the Boltzmann equation for a metal (on r2SCAN's electron-phonon coupling, with PBEsol's spin-orbit correction) run on TaSiAs (space group P4/nmm) finished: r2SCAN electron mean free path at room temperature, including any spin-orbit correction = 7.3 nm, phonon contribution to the electrical resistivity at room temperature at the r2SCAN level, with any spin-orbit coupling (SOC) correction included = 61.22 uOhm cm, r2SCAN square-wire resistivity ρ (w = 8 nm, T = 300 K, any SOC correction included) = 108.9 uOhm cm, electron transport relaxation time τ_tr at room temperature (Drude model, r2SCAN, incl. any SOC correction) = 16.1 fs, ratio of the largest to the smallest principal resistivity = 1.13, phonon-limited resistivity along the most conductive direction at room temperature = 58.83 uOhm cm
the Boltzmann equation for a metal (on r2SCAN's electron-phonon coupling, with PBEsol's spin-orbit correction) run on tetragonal Zr2HfSi2 (space group P4/mbm, #127) finished: r2SCAN electron mean free path at room temperature, including any spin-orbit correction = 4.5 nm, phonon contribution to the electrical resistivity at room temperature at the r2SCAN level, with any spin-orbit coupling (SOC) correction included = 38.42 uOhm cm, r2SCAN square-wire resistivity ρ (w = 8 nm, T = 300 K, any SOC correction included) = 45.1 uOhm cm, electron momentum relaxation time at room temperature (Drude model) = 11.6 fs, resistivity anisotropy ρ_max/ρ_min (r2SCAN, with any spin-orbit correction) = 1.35, electrical resistivity due to phonon scattering at room temperature in the direction of highest conductivity (r²SCAN plus any spin-orbit coupling correction) = 31.81 uOhm cm
the Boltzmann equation for a metal (on r2SCAN's electron-phonon coupling, with PBEsol's spin-orbit correction) run on trigonal AuPt2 (space group P-3m1, #164) finished: r2SCAN electron mean free path at room temperature, including any spin-orbit correction = 7.2 nm, electron-phonon resistivity ρ_e-ph at room temperature = 12.43 uOhm cm, r2SCAN square-wire resistivity ρ (w = 8 nm, T = 300 K, any SOC correction included) = 18.4 uOhm cm, electron transport relaxation time τ_tr at room temperature (Drude model, r2SCAN, incl. any SOC correction) = 10.7 fs, resistivity anisotropy ρ_max/ρ_min (r2SCAN, with any spin-orbit correction) = 1.13, electrical resistivity due to phonon scattering at room temperature in the direction of highest conductivity (r²SCAN plus any spin-orbit coupling correction) = 11.96 uOhm cm
phonons alone in r2SCAN, at 300 K run on tetragonal InPd5Se2 (space group I4/mmm, #139) finished: r2SCAN electron mean free path at room temperature, including any spin-orbit correction = 5.0 nm, phonon contribution to the electrical resistivity at room temperature at the r2SCAN level, with any spin-orbit coupling (SOC) correction included = 56.72 uOhm cm
phonons alone in r2SCAN, at 300 K run on V2B3 (space group Cmcm) finished: r2SCAN electron mean free path at room temperature, including any spin-orbit correction = 8.6 nm, phonon contribution to the electrical resistivity at room temperature at the r2SCAN level, with any spin-orbit coupling (SOC) correction included = 13.00 uOhm cm
phonons alone in r2SCAN, at 300 K run on Zr3NiO (space group Cmcm) finished: r2SCAN electron mean free path at room temperature, including any spin-orbit correction = 2.7 nm, electron-phonon resistivity ρ_e-ph at room temperature = 66.65 uOhm cm
the Boltzmann equation for a metal (on r2SCAN's electron-phonon coupling, with PBEsol's spin-orbit correction) run on tetragonal WTa2 (space group I4/mmm, #139) finished: r2SCAN electron mean free path at room temperature, including any spin-orbit correction = 6.7 nm, phonon contribution to the electrical resistivity at room temperature at the r2SCAN level, with any spin-orbit coupling (SOC) correction included = 11.89 uOhm cm, r2SCAN square-wire resistivity ρ (w = 8 nm, T = 300 K, any SOC correction included) = 17.8 uOhm cm, electron transport relaxation time τ_tr at room temperature (Drude model, r2SCAN, incl. any SOC correction) = 8.9 fs, resistivity anisotropy ρ_max/ρ_min (r2SCAN, with any spin-orbit correction) = 1.60, electrical resistivity due to phonon scattering at room temperature in the direction of highest conductivity (r²SCAN plus any spin-orbit coupling correction) = 10.40 uOhm cm
the Boltzmann equation for a metal (on r2SCAN's electron-phonon coupling, with PBEsol's spin-orbit correction) run on trigonal W2C (space group P-31m, #162) finished: r2SCAN electron mean free path at room temperature, including any spin-orbit correction = 2.0 nm, electron-phonon resistivity ρ_e-ph at room temperature = 60.25 uOhm cm, r2SCAN square-wire resistivity ρ (w = 8 nm, T = 300 K, any SOC correction included) = 67.6 uOhm cm, electron transport relaxation time τ_tr at room temperature (Drude model, r2SCAN, incl. any SOC correction) = 4.0 fs, resistivity anisotropy ρ_max/ρ_min (r2SCAN, with any spin-orbit correction) = 1.11, electrical resistivity due to phonon scattering at room temperature in the direction of highest conductivity (r²SCAN plus any spin-orbit coupling correction) = 56.31 uOhm cm; vs experiment: W2C (L'3 type, hexagonal, P63/mmc): resistivity 80 μΩ cm
the Boltzmann equation for a metal (on r2SCAN's electron-phonon coupling, with PBEsol's spin-orbit correction) run on tetragonal Hf4ScN5 (space group I4/m, #87) finished: r2SCAN electron mean free path at room temperature, including any spin-orbit correction = 6.0 nm, phonon contribution to the electrical resistivity at room temperature at the r2SCAN level, with any spin-orbit coupling (SOC) correction included = 14.64 uOhm cm, r2SCAN square-wire resistivity ρ (w = 8 nm, T = 300 K, any SOC correction included) = 20.1 uOhm cm, electron momentum relaxation time at room temperature (Drude model) = 5.56 fs, resistivity anisotropy ρ_max/ρ_min (r2SCAN, with any spin-orbit correction) = 1.13, electrical resistivity due to phonon scattering at room temperature in the direction of highest conductivity (r²SCAN plus any spin-orbit coupling correction) = 13.53 uOhm cm
phonons alone in r2SCAN, at 300 K run on tetragonal Zn4Ag5 (space group I4/mmm, #139) finished: r2SCAN electron mean free path at room temperature, including any spin-orbit correction = 14.5 nm, phonon contribution to the electrical resistivity at room temperature at the r2SCAN level, with any spin-orbit coupling (SOC) correction included = 6.29 uOhm cm
phonons alone in r2SCAN, at 300 K run on hexagonal Zn3Ni2Sc3 (space group P-62m, #189) finished: r2SCAN electron mean free path at room temperature, including any spin-orbit correction = 3.6 nm, electron-phonon resistivity ρ_e-ph at room temperature = 48.11 uOhm cm
phonons alone in r2SCAN, at 300 K run on orthorhombic ordered Zr0.25Ti0.75N (space group Cmmm, #65) finished: r2SCAN electron mean free path at room temperature, including any spin-orbit correction = 3.3 nm, phonon contribution to the electrical resistivity at room temperature at the r2SCAN level, with any spin-orbit coupling (SOC) correction included = 21.43 uOhm cm